Computed values

Formula; Space group; System; Method; Remark; Result; experiment
PbSnSeTe; R3m; Sb substituting for Sn, 1 in 7; PBE; doubtful: the cells may differ in a second way, such as a distortion that only some of them made, so their differences needn't come from the stated change; substitutional energy 0.78 eV; -
AlGa2In2P5(11-20); No. 160; film thickness 4.0 Å; PET-OMat-S (machine-learned potential); -; specific surface energy 0.52 J/m2; -
Sb2SeTe2; No. 166; sheet, 1 layer thick; PBE+D3(BJ); -; cleavage energy 0.46 J/m2; -
ordered Sc0.5In0.5N(11-20); No. 166; film thickness 6.5 Å; PBEsol; -; "average distance from each atom to its closest neighbor 2.119 Å; geometric slab thickness excluding atomic radii 4.749 Å; closest atom–atom distance 2.064 Å"; -
AsRb3; No. 194; substitutional Ge on the As site, sublattice concentration 1/6; r²SCAN; doubtful; D(E) averaged from about 0.4 eV below to about 0.4 eV above E_F 0.285 states/eV per atom; -
AlGaO3; No. 146; -; SevenNet-0 (machine-learned potential); -; formation enthalpy -2.39 eV atom⁻¹; -
Mn3Sn; P63/mmc; Pb substituting for Sn, 1 in 6; vdW-DF2; -; "D(E) averaged from about 0.4 eV below to about 0.4 eV above E_F 1.032 states/eV per atom; degree of spin polarisation around E_F 22.83 %; total magnetic moment per cell 30.13 Bohr magnetons; maximum local spin moment 1.757 Bohr magnetons"; -
Si-I(1 1 1); -; H-terminated 18.8 Å slab; PBEsol; -; ionization potential (IP) 4.68 eV; -
YScInN3; Imm2; (010) surface, 4.7 Å film; PBEsol; -; specific surface energy 0.98 J/m2; -
Si6TaW2; No. 12; neutral W vacancy, supercell size: 27 atoms; PBEsol; -; D(E) averaged from about 0.4 eV below to about 0.4 eV above E_F 0.259 states/eV per atom; -
BiLa4Sb; No. 107; -; PBE; -; D(E) averaged from about 0.4 eV below to about 0.4 eV above E_F 1.229 states/eV per atom; -
CoPdSi2(0 0 1); No. 4; film thickness 4.6 Å; r²SCAN; -; D(E) averaged from about 0.2 eV below to about 0.2 eV above E_F 0.486 states/eV per atom; -
ordered Si0.5Ge0.25Sn0.25; No. 156; neutral Sn vacancy, supercell size: 36 atoms; r²SCAN; -; D(E) averaged from about 0.4 eV below to about 0.4 eV above E_F 0.176 states/eV per atom; -
Mg2MnO8Pt2Ti; No. 12; -; PET-OMat-S (machine-learned potential); -; volume per atom 12.6 A^3/atom; -
GaAl4As2P3; P1; -; GW (G0W0 from PBEsol); -; calculated energy gap 2.06 eV; -
α-Sn; No. 227; -; PBE; doubtful; D(E) averaged from about 0.2 eV below to about 0.2 eV above E_F 0.057 states/eV per atom; -
Co4Si3SnV4; No. 215; -; mBJ; -; calculated energy gap 0.78 eV; -
As2Sc2Se2Zr; No. 47; substitutional S on the Se site (next to 2 Sc and 2 Zr), sublattice concentration 1/8; r²SCAN; -; D(E) averaged from about 0.4 eV below to about 0.4 eV above E_F 0.325 states/eV per atom; -
C2TiV(1 1 0); No. 123; film thickness 16.8 Å; PBEsol; -; specific surface energy 1.55 J/m2; -
Co2PdSi6(10-10); No. 164; film thickness 9.8 Å; PBEsol; -; work function 5.00 eV; -
Al3Ru2(0 0 1); No. 139; film thickness 21.4 Å; PBEsol; -; "average distance from each atom to its closest neighbor 2.523 Å; geometric slab thickness excluding atomic radii 19.62 Å; closest atom–atom distance 2.467 Å"; -
NbPtSe6Sn; -; sheet; PBEsol; -; calculated energy gap 0.00 eV; -
BiIn(1 0 0); No. 129; film thickness 14.9 Å; MS2; -; work function 4.13 eV; -
In2Ga3As5; C2; -; PBE0@PBE; -; calculated min. direct gap 1.348 eV; Ga0.6In0.4As (alloy, F-43m): band gap = 0.9 eV (polycrystal, direct, n-type, extrapolated to 0 K, optical absorption)
C2N3Zr5; No. 166; substitutional P on the C site, 16.7% P doping; PBE; -; "lattice constant a 3.319 Å; lattice parameter c 40.48 Å; average of the 6 shortest interatomic distances from the doping site 2.498 Å; per-atom volume change ΔV/V_0 2.841 %"; -
SSeW; No. 164; -; LDA (VWN); -; average electron effective mass 0.49 m_e; -
CHfNZr(1 1 0); No. 123; film thickness 6.9 Å; PBEsol; doubtful: the k-mesh, or the interpolation on it, may be too coarse; D(E) averaged from about 0.2 eV below to about 0.2 eV above E_F 0.279 states/eV per atom; -
WC-type MoN(11-20); -; film thickness 4.3 Å; LDA; -; D(E) averaged from about 0.2 eV below to about 0.2 eV above E_F 0.703 states/eV per atom; -
Ni3Pt; No. 65; substitutional Cu on the Ni site (next to 8 Ni and 4 Pt), 16.7% Cu doping; AM05; doubtful; total magnetic moment per cell 3.48 Bohr magnetons; -
SiTa2; No. 140; substitutional As on the Si site, 25% As doping; AM05; -; D(E) averaged from about 0.4 eV below to about 0.4 eV above E_F 0.622 states/eV per atom; -
ordered Ge0.5Si2.5N4; No. 166; neutral N vacancy (next to 4 Si), supercell size: 28 atoms; PBE; doubtful: the moment doesn't fit the electron count, so bands are partly filled on this k-mesh; "total magnetic moment per cell 0.618 Bohr magnetons; maximum local spin moment 0.058 Bohr magnetons"; -
AlAsIn3P2Sb; No. 6; -; PET-OMat-S+D3(BJ) (machine-learned potential); -; formation enthalpy -0.15 eV atom⁻¹; -